Calculated properties

LAK run on Ge2Sn3 (R-3m) finished: electronic DOS in a window of about ±0.2 eV centered on the Fermi energy = 0.116 states/eV per atom
DFT-PBE run on Na2NiF6 (Fm-3m) finished: static k value = 25.0
PBE+D3(BJ) run on BiSb3Se3Te3 (R3m), +2.4% biaxial strain in the (001) plane finished: volume = 29.8 Å³/atom
DFT-r2SCAN run on ZrWN2 (P-6m2), at 4 GPa finished: lattice parameter a = 2.943 angstrom, unit-cell edge length c = 5.791 angstrom, ρ = 11.59 g/cm3, average nearest-neighbor distance = 2.180 angstrom, mean bond length between the Zr site and its 6 nearest neighbours = 2.348 angstrom